Formula & Space group & Theory & Energy offset between the first and second valence bands [eV] \\
\hline
LuP3O9 & No. 9 & DFT-r2SCAN & 0.00 \\
AgAuAl2Te4 & No. 82 & r2SCAN+rVV10 & 0.12 \\
C7H5ClO3 & No. 14 & r2SCAN+rVV10 & 0.00 \\
Rb2PtClF3 & Amm2 & DFT-r2SCAN & 0.21 \\
Ba2CaO2F2 & No. 139 & DFT-r2SCAN & 0.00 \\
Rh2(SeO3)3 & No. 176 & DFT-r2SCAN & 0.00 \\
KHgF2 & No. 6 & DFT-r2SCAN & 1.18 \\
cubic K2SiH6 & No. 225 & DFT-r2SCAN & 1.06 \\